First-principles data

With r²SCAN+D3(BJ)-ATM, we obtain for Ir at the Ge position (IrGe) in chalcopyrite zinc germanium diphosphide (1 in 8) (remark: doubtful) a net spin moment of the cell of 0.961 μB and a largest spin moment on one atom of 0.258 μB.
Calculations on the K$_{2}$HSBr (010) surface (space group P2$_{1}$/m) (12.0 Å film) with mBEEF yield an ionization energy of 5.2 eV.